First-principles data

Formula & Space group & System & Theory & Remark & Result \\
\hline
cadmium cyanamide (CdCN2) & #166 & - & DFT-r2SCAN & - & energy of formation -0.05 eV per atom \\
Mg2PbS3 & #164 & - & DFT-r2SCAN & - & mean electron mass 0.42 electron masses \\
lead metavanadate (PbV2O6) & #12 & - & DFT-r2SCAN & - & lowest optical phonon at the zone centre (negative if imaginary) 49.17 cm⁻¹ \\
Au4Co3 & #139 & - & DFT-PBEsol & - & elastic constant C13 165.5 GPa; elastic constant C33 205.3 GPa; elastic constant C44 56.88 GPa; largest spin moment on one atom 1.816 μB; Poisson's ratio (Hill average) 0.385; longitudinal speed of sound in a polycrystal 3.927 km/s \\
Ti2TaMo3 & #65 & - & vdW-DF-C09 & - & energy of formation -0.10 eV per atom \\
MnAu5 & #189 & sheared by +2.25% between the [0001] and [1-100] axes & DFT-PBEsol & - & net moment 0.71 μB per atom \\
Ge3SeS5 & #156 & with the lattice vectors of Pt3SeS5 & r²SCAN+D3(BJ) & - & density of states within about 0.2 eV of the Fermi level 0.073 states/eV per atom \\
TiAuZnGa & #47 & - & PET-OMAD-S (machine-learned potential) & - & lowest optical phonon at the zone centre (negative if imaginary) 77.92 cm⁻¹ \\
HfMoS3Te & #156 & at 2 GPa & r²SCAN+D3(BJ) & without LO-TO splitting & top optical phonon 443 cm⁻¹ \\
Be2Au & Fd-3m & on the lattice of Be2Cu & DFT-PBEsol & - & density of states within about 0.2 eV of the Fermi level 0.108 states/eV per atom; Drude plasma energy (mean over directions) 6.463 eV; resistivity times mean free path, ρλ (mean over directions) 13.62 10⁻¹⁶ Ω m² \\
2H-niobium diselenide & #194 & (0001)-plane biaxial strain: +3% & DFT (LDA) & - & density of states within about 0.2 eV of the Fermi level 1.044 states/eV per atom; energy relative to the unstrained cell 22.75 meV/atom; mean in-plane stress, positive in tension 5.386 GPa \\
In3GaAlSb5 & #160 & - & DFT-PBEsol & without LO-TO splitting & top optical phonon 308 cm⁻¹ \\